DFT results

According to r2SCAN + SOC, RbZnI3 (Cmc21) has a VB spin splitting of 0.00 meV, a k-linear spin-splitting coefficient of the valence band of 0.07 eV Å and a conduction-band spin splitting of 0.00 meV.
At the r2SCAN + SOC level, BiLaO4 (C2/c) shows a VB spin splitting of 0.00 meV, a k-linear spin-splitting coefficient of the valence band of 0.00 eV Å, a conduction-band spin splitting of 0.00 meV and a CB spin-splitting coefficient α of 0.00 eV Å.
According to r2SCAN + SOC, Sc4MgCaO8 (R3m) has a VB spin splitting of 0.00 meV and a conduction-band spin splitting of 0.00 meV.
According to r2SCAN + SOC, C13H9CdN5S5 (P-1) has a VB spin splitting of 0.00 meV, a k-linear spin-splitting coefficient of the valence band of 0.00 eV Å, a conduction-band spin splitting of 0.00 meV and a CB spin-splitting coefficient α of 0.00 eV Å.
At the r2SCAN + SOC level, C9H6FeO8 (P-1) shows a VB spin splitting of 0.00 meV, a k-linear spin-splitting coefficient of the valence band of 0.00 eV Å, a conduction-band spin splitting of 0.00 meV and a CB spin-splitting coefficient α of 0.00 eV Å.
At the r2SCAN + SOC level, ZrLi2Rb2Te4 (C222) shows a VB spin splitting of 0.00 meV, a k-linear spin-splitting coefficient of the valence band of 0.12 eV Å, a conduction-band spin splitting of 0.00 meV and a CB spin-splitting coefficient α of 0.08 eV Å.
At the r2SCAN + SOC level, Ga4HgAs4S (R3m) shows a VB spin splitting of 1 meV, a k-linear spin-splitting coefficient of the valence band of 0.06 eV Å, a conduction-band spin splitting of 0.00 meV and a CB spin-splitting coefficient α of 0.31 eV Å.
At the r2SCAN + SOC level, NbAuS3 (P2_1/m) shows a VB spin splitting of 0.00 meV, a k-linear spin-splitting coefficient of the valence band of 0.00 eV Å, a conduction-band spin splitting of 0.00 meV and a CB spin-splitting coefficient α of 0.00 eV Å.